{"formula": "Mo3Se7TaTe", "sg": "P3m1, No. 156", "case": "at a pressure of 4.5 GPa", "xc": "rVV10", "remark": "without LO-TO splitting", "highest Γ-point phonon frequency [cm-1]": 328}